- TiMoCo4 (F-43m): GGA-PBE mass density 8.704 g/cc, mean nearest-neighbour distance 2.468 Å, lattice parameter a 6.617 Å, mean distance d_avg of the 16 nearest atoms from the Mo site 2.774 Å
- Li2TaSbO6 (P4/m): GGA-PBE mass density 5.939 g/cc, mean nearest-neighbour distance 2.063 Å, lattice parameter a 5.410 Å, c-axis length 3.942 Å, mean distance d_avg of the 6 nearest atoms from the Sb site 1.983 Å
- Sr2TiHfO6 (P4/mmm): GGA-PBEsol mass density 6.380 g/cc, mean nearest-neighbour distance 2.134 Å, lattice parameter a 4.028 Å, c-axis length 7.980 Å, mean distance d_avg of the 6 nearest atoms from the Hf site 2.036 Å
- SnMgO2 (Cm): rev-vdW-DF2 mass density 5.226 g/cc, mean nearest-neighbour distance 2.019 Å, lattice parameter a 4.926 Å, cell length b 4.439 Å, c-axis length 10.17 Å, cell angle beta (conventional cell) 90.77 °